Simulation summary

At the r²SCAN on r²SCAN+rVV10 geometries level, one HCl molecule in reduced-density amorphous SiO$_{2}$ (single-cell bottleneck in a ring containing 9 silicon and 9 oxygen atoms, center-to-nearest-atom distance 2.44 Å in the pristine glass, closest approach 1.67 Å between H and O) (remark: not checked against measurements; the glass is a bond-switching model; the top is approximate, as no saddle converged) shows an overall permeation barrier along the optimal minimum-energy path (MEP) through the glass, referenced to the isolated gas species of 0.14 eV and an activation energy for diffusion, from the most stable site to the top of the easiest path through the glass of 0.35 eV.
At the PBE0-D3(BJ) on r²SCAN+rVV10 geometries level, one H2O molecule in silicon (amorphous, hydrogenated, 10 at.% H, cell formula H$_{12}$Si$_{108}$) (in the bottleneck ring (10 Si) of one supercell, centered 1.92 Å from the nearest atom of the undistorted network, nearest contact 1.86 Å (O–Si)) (remark: not checked against measurements; a learned potential made the glass; for the intact gas, which may also react with the glass; the gas is partly an ion, which semilocal DFT favours; a lower path may be missing) shows an overall permeation barrier along the optimal minimum-energy path (MEP) through the glass, referenced to the isolated gas species of 3.21 eV and an activation energy for diffusion, from the most stable site to the top of the easiest path through the glass of 3.83 eV.
At the r²SCAN+rVV10 level, one Ne atom in amorphous HfO2 (at one cell's bottleneck, centred 1.56 Å from the nearest atom of the undisturbed glass, closest contact Ne to O 2.21 Å) (remark: not checked against measurements; a learned potential made the glass; bonds of the glass change; the gas only turns or shifts at the saddle) shows an overall permeation barrier along the optimal minimum-energy path (MEP) through the glass, referenced to the isolated gas species of 2.50 eV and a zero-point vibrational energy correction to the permeation barrier height of 0.04 eV.
According to PBE0-D3(BJ) on r²SCAN+rVV10 geometries, one CO2 molecule in a-C:H network whose H atomic fraction is 36% (represented by C$_{96}$H$_{54}$) (bottleneck of one supercell, 21-atom C ring, centered 1.52 Å from the nearest atom of the pristine host, shortest guest–host distance 1.83 Å for O···H) (remark: not checked against measurements; the glass is a bond-switching model; for the intact gas, which may also react with the glass) has an overall permeation barrier along the optimal minimum-energy path (MEP) through the glass, referenced to the isolated gas species of 2.01 eV and an activation energy for diffusion, from the most stable site to the top of the easiest path through the glass of 1.78 eV.